Calculated properties

compound	functional	Hirshfeld charge on the less positive Si at the reaction site in the product [e]	Hirshfeld charge on the more positive Si at the reaction site in the product [e]
insertion channel of the gas-phase SiH2 + SiHCl3 reaction leading to SiH3SiCl3	ωB97X-D3(BJ)	0.22	0.26
insertion channel of the gas-phase SiH2 + Si2H6 reaction leading to Si3H8	ωB97X-D3(BJ)	0.12	0.20
the gas-phase insertion SiH3CH3 + SiH2 → CH3SiH2SiH3	ωB97X-D3(BJ)	0.19	0.23